First-principles data

| formula | space group | method | volume [Å³/atom] |
|---|---|---|---|
| Sr4S3 | R-3m | r2SCAN | 31.8 |
| MgCr(CO3)2 | P2/c | r2SCAN+U+rVV10 | 9.6 |
| Fe3ReO8 | P1 | r2SCAN | 18.8 |
| Ti13Mn5Cu6O4 | Cm | r2SCAN | 13.0 |
| Sr3RuSb3 | P3m1 | r2SCAN | 34.6 |
| Gd2VO5 | Pnma | r2SCAN+U | 13.8 |
| Cu2Mg3O5 | C2/m | r2SCAN+U | 9.6 |
| Ta4Cr5B8 | I4/m | r2SCAN | 10.0 |
| ZrGe2N4 | P4122 | r2SCAN | 11.2 |
| RbNaCoMnSe3 | C2 | r2SCAN | 29.2 |
| Sc2Zr2O7 | Amm2 | r2SCAN | 11.7 |
| Fe2Nb4O13 | C2/m | r2SCAN | 13.2 |
| Pt2GaB2 | P21 | r2SCAN | 12.3 |
| Co6InN3 | Pmmm | r2SCAN | 11.1 |
| Mn2CrSbS6 | Cm | r2SCAN+rVV10 | 19.6 |
| BiOsO4 | P21/c | HSE06 | 13.1 |